crystal	space group	system	theory	work function [eV]
MgNbCo2	-	(110)-oriented film, ~11 Å thick, outermost Mg replaced by Ag	r²SCAN	4.62
Sr2Au3Ga6 (10-10) surface	P-62m	13.6 Å thick film	HISS	3.38